DFT results

When Ba2Rh5Ge4 in Fmmm is calculated with revTPSS, the DOS within ~0.4 eV of EF is 0.427 states/eV per atom.

When Ru3PtAl4 in R-3m is calculated with GGA-PBEsol (remark: without LO-TO splitting), the maximum zone-center phonon frequency (no LO-TO splitting) is 344 cm^-1.